{"compound": "C2HCl5", "space_group": "P21/c", "method": "r2SCAN+rVV10", "total magnetic moment per atom [μ_B/atom]": 0.00}
{"compound": "Ti5FeSb2", "space_group": "I4/mcm", "method": "r2SCAN", "remark": "the magnetic order is undecided", "total magnetic moment per atom [μ_B/atom]": 0.31}
{"compound": "AuAlTeS", "space_group": "Cc", "method": "r2SCAN+rVV10", "total magnetic moment per atom [μ_B/atom]": 0.00}
{"compound": "MgZr(BO3)2", "space_group": "R-3", "method": "r2SCAN+rVV10", "total magnetic moment per atom [μ_B/atom]": 0.00}
{"compound": "MgPt3O6", "space_group": "Cmmm", "method": "r2SCAN", "total magnetic moment per atom [μ_B/atom]": 0.00}
{"compound": "LaMnGe2", "space_group": "P21/m", "method": "r2SCAN", "total magnetic moment per atom [μ_B/atom]": 0.00}
{"compound": "CeB4", "space_group": "P4/mbm", "method": "r2SCAN", "total magnetic moment per atom [μ_B/atom]": 0.05}
{"compound": "Cu3FeS4", "space_group": "P3m1", "method": "HSE06", "remark": "the magnetic order is undecided", "total magnetic moment per atom [μ_B/atom]": 0.01}